First-principles data

Formula & Space group & Case & Method & Remark & Result \\
\hline
MnCo$_2$Ni$_8$ & C2/m, #12 & - & MACE-MPA-0 (machine-learned potential) & without LO-TO splitting & top zone-centre optical mode 245 cm⁻¹ \\
Be$_2$BO$_3$H & R$\bar{3}$c, #167 & biaxial ε$_∥$ = -3%, (0001) plane & r2SCAN+rVV10 & - & V/N 9 Å³/atom \\
ZnIn2SnP4 & Pmm2 & - & PBEsol & - & V/N 24 Å³/atom \\
MgSn$_3$O$_4$ & P4mm, #99 & under 2 GPa & r2SCAN+D3(BJ) & - & CBM effective mass 0.39 m0 \\